Simulation summary

* Ge, Va_Ge-B_Ge pair, at the measured lattice, charge 0, spin 1/2, about Cs symmetry, nucleus: Ge with 4 Ge at 2.45 to 2.46 Å, 6.26 Å from the atom with the most spin, mean of 2 alike: r2SCAN on HSE06 geometries (remark: sensitive to the k-mesh) net unpaired spin inside the atomic Voronoi polyhedron 0.020 electrons
* O3 adsorbed on bare GaAs(110), coverage 0.74 per nm², reacted: split into O2 (on As and Ga) and O (on Ga), 1 O-O bond opened: r2SCAN+rVV10 (remark: this method missed its lab check; other products may be lower) reactive adsorption energy from the gas (negative if exothermic) -4.91 eV
* the gas-phase reaction Zn(acnac)2 → Zn(acnac) + acnac, acnac: 4-methylamino-3-penten-2-onato: a collision-limit estimate on CCSD(T)//PBE0-D3(BJ) (remark: not checked against measurements) log10 k∞ (s⁻¹), upper bound, 200 °C -26.1, log10 k∞ (s⁻¹), upper bound, 300 °C -17.8, log10 k∞ (s⁻¹), upper bound, 400 °C -12.1
* gas-phase silylation reaction AlH(CH3)2 + SiH4 → AlH(SiH3)(CH3) + CH4: transition-state theory with Eckart tunneling on PW6B95-D3(BJ)//ωB97X-D3(BJ) (remark: not checked against measurements) log₁₀ of the second-order rate constant (cm³ molecule⁻¹ s⁻¹) in the infinite-pressure limit at 100 °C -29.6, log₁₀ of the second-order rate constant (cm³ molecule⁻¹ s⁻¹) in the infinite-pressure limit at 200 °C -26.1, log₁₀ of the second-order rate constant (cm³ molecule⁻¹ s⁻¹) in the infinite-pressure limit at 300 °C -23.7, log₁₀ of the second-order rate constant (cm³ molecule⁻¹ s⁻¹) in the infinite-pressure limit at 400 °C -22.0
* AlTi2N [P6_3/mmc], vacancy-mediated migration of Cu, substitutional on the Al site, paired with V_Al: optB86b-vdW on r2SCAN geometries (remark: the same calculation in r2SCAN missed its lab check) diffusion activation energy at constant vacancy concentration 0.81 eV
* near-surface outward diffusion of atomic N in the Si-terminated TaSi2(10-12) slab, 1.0 N atoms/nm², from the most stable subsurface site within 2.15 Å of the surface to the most stable surface site: RPBE + harmonic transition-state theory on rescaled rev-vdW-DF2 geometries and vibrations (remark: not checked against measurements) log₁₀[k(200 °C)/s⁻¹] 8.5, log₁₀[k(300 °C)/s⁻¹] 9.3, log₁₀[k(400 °C)/s⁻¹] 9.9
* TiN [Fm-3m], vacancy-mediated migration of Zn, substitutional on the N site, paired with V_N: PBEsol on r2SCAN geometries (remark: not checked against measurements; activation energies built on it missed their lab check) Em (3D) 2.70 eV, highest saddle-point energy for solute jumps, relative to the most stable solute–vacancy pair 2.12 eV
* reaction cyclo[C(CF3)CHC(CF3)OSiO]* → SiOC(CF3)(CHC(CF3)(O))* on Rh(111): harmonic transition-state theory on optB88-vdW//rev-vdW-DF2 (remark: the same calculation in rev-vdW-DF2 missed its lab check on barriers) decadic logarithm of the forward rate coefficient in s⁻¹ at 200 °C 9.5, decadic logarithm of the forward rate coefficient in s⁻¹ at 300 °C 10.0, decadic logarithm of the forward rate coefficient in s⁻¹ at 400 °C 10.3, log10 kb(300 °C) in s⁻¹, backward reaction 11.1
* SiF2N(CH3)2/t-WSi2(112) (Si-terminated): rev-vdW-DF2 sum of net atomic Bader charges over the adsorbate -0.46 e, ΔWF on adsorption, 1.24 nm² per adsorbate -0.50 eV, highest harmonic wavenumber of the adsorbate 3042 1/cm
* clean Cu(111) surface, reaction Hf(NMe2)4 → C8H23HfN4* + H* (by C-H scission; Hf(NMe2)4 = tetrakis(dimethylamido)hafnium) at a full inhibitor layer of diethyl sulfide (bound by Et2S → C4H9S* + ½ H2; 2.7 per nm²), less one molecule per cell,, surface cell area 1.48 nm²: r2SCAN+rVV10 (remark: not checked against measurements) transition-state energy relative to the separated reactants 0.05 eV, activation energy Ea referenced to the adsorbed state 1.09 eV, adsorbed-product state energy with respect to the isolated reactants -0.39 eV
* α-cristobalite SiO2(101) with 4.9 single Si-OH groups per nm², reaction O-Ru(EtCp)* + H2 → O-RuH* + EtCpH (co-reactant's ligand exchange; following O-H* + Ru(EtCp)(dmpd) → O-Ru(EtCp)* + Hdmpd; the grafted Ru is bonded to one O and one OH of the surface; dmpd = 2,4-dimethylpentadienyl), 1.63 nm² supercell: RPBE//r2SCAN+rVV10 (remark: not checked against measurements; the reference surface relaxed to a lower form) precursor-state adsorption energy before reaction (negative = bound) -0.05 eV, E(separated products) − E(separated reactants) 2.38 eV, energy change from the separated reactants to the separated products, at the energetically preferred site found 2.39 eV
* tetragonal BaTiO3 [P4mm], Si on Ba's site: HSE (remark: the perfect host is probably unstable at 0 K) shortest Si–O separation, defect charge +2 1.68 angstrom, off-center distance of the Si dopant, charge state +2 1.52 angstrom, shortest Si–O separation, defect charge +1 1.78 angstrom, off-center distance of the Si dopant, charge state +1 1.25 angstrom, shortest Si–O separation, defect charge 0 1.79 angstrom, off-center distance of the Si dopant, charge state 0 1.00 angstrom
* step N2H4* + O* → NH2NH* + OH* on Ru(0001) with a preadsorbed O coverage of 9.8 nm⁻², supercell area of 1.02 nm²: rev-vdW-DF2 (remark: not checked against measurements) reaction energy for separately adsorbed reactants and products -0.18 eV
* dissociation of surface-bound cyclo[CH(SiCl3)CHCHCHCH] into cyclo[CH(SiCl2)CHCHCHCH]* and Cl* on NiSi2(111) terminated by Si: harmonic transition-state theory on optB88-vdW//rev-vdW-DF2 (remark: the same calculation in rev-vdW-DF2 missed its lab check on barriers) decadic logarithm of the forward rate coefficient in s⁻¹ at 200 °C -1.7, decadic logarithm of the forward rate coefficient in s⁻¹ at 300 °C 0.8, decadic logarithm of the forward rate coefficient in s⁻¹ at 400 °C 2.6, common logarithm of the rate constant of the back reaction in s⁻¹ per site, at 300 °C and unit coverages -5.5, reactive sticking coefficient at 300 °C (log10) -5.0
* Al adatom on the Al-terminated (100) surface of CsCl-type NiAl, most stable termination, unreconstructed: GGA-PBEsol (remark: not checked against measurements; this ideal face wouldn't be stable in equilibrium) E_f,eff (300 °C, stoichiometric bulk reference) 0.51 eV
* fluorine substituting for oxygen in amorphous indium gallium zinc oxide (In:Ga:Zn = 3:1:1), in place of an O atom that was bonded to four In atoms at 2.10, 2.18, 2.23 and 2.40 Å: HSE06 (relaxed in HSE06) (remark: a learned potential made the glass; not checked against measurements; one site in one model) (+/-) transition level below the conduction band -1.21 eV